1. HfZrSn2Se8 (C2/m): PBE DOS within ~0.4 eV of EF 0.269 states/eV per atom, excess enthalpy over a mechanical mixture of Imma ZrSnSe4 and Imma HfSnSe4 0.111 meV/atom
2. GaBNSb (R3m): rev-vdW-DF2 DOS within ~0.4 eV of EF 0.128 states/eV per atom